Computed values

DFT (r2SCAN) run on Rb2MoO4 (C2/m) finished: elongation of the equilibrium shape = 1.23, flatness of the equilibrium shape = 1.126, share of the equilibrium shape on its main form of face = 27 %, mean surface energy of the equilibrium shape = 0.24 J/m², formation energy of a 5 nm particle = -2.235 eV per atom, sphericity of the equilibrium shape = 0.91